Simulation summary

Within transition-state theory on PBEsol with r2SCAN+rVV10's prefactor, an individual molybdenum atom adsorbed on the (100) surface of copper under an equibiaxial compressive strain of 3% (remark: not checked against measurements) is found to have a rate per path of hopping in the easiest direction (25 °C) of 7500 s⁻¹, a rate per path of hopping in the easiest direction (100 °C) of 390000 s⁻¹, a rate per path of hopping in the easiest direction (250 °C) of 3.5e+07 s⁻¹ and a rate per path of hopping in the easiest direction (400 °C) of 4.2e+08 s⁻¹.